Calculated properties

shorted Hf₀.₅Zr₀.₅O₂-based FeCAP (Pca21 phase, (111) orientation) with Pt(111) electrodes, 6 cation planes thick, ordered alloy, fcc Pt strained to fit the film, abrupt single-domain model, polarization counted from cubic fluorite, with 1/2 H added for each outermost cation at its top interface, polarized toward the top interface; PBEsol with a finer k-mesh on r2SCAN+rVV10 geometries (remark: not checked against measurements; an electrode reconstructed; an electrode reconstructed in the reference capacitor; includes any change in the interface's reconstruction); energy change from the stoichiometric interface (relative to H2 at 0 K, uncorrected) -0.28 eV per H added